First-principles data

crystal; space group; functional; N(E) within ~0.2 eV of EF [states/eV per atom]
hexagonal WRuCN; P6₃mc, hexagonal; LAK; 0.571